We ran rev-vdW-DF2 on AlPN2 (space group P3m1) and found that its volume is 12.5 Å³/atom.
When rhombohedral CdGa5P4 (space group R3m, #160) is calculated with RPBE, the volume is 23.2 Å³/atom.
We ran GGA-PBE on orthorhombic Fe3PtPdNi (space group Pmm2, #25) and found that its volume is 13.1 Å³/atom.
We ran GGA-PBE on orthorhombic TiTaSi2 (space group Pmm2, #25) and found that its volume is 15.5 Å³/atom.